Computed values

Crystal, Symmetry, Method, Canting-induced net magnetic moment per magnetic atom [μB], Canting angle [degrees]
IrLa2O6, "P2_1/c, monoclinic", r2SCAN with spin-orbit coupling, 0.147, 2.97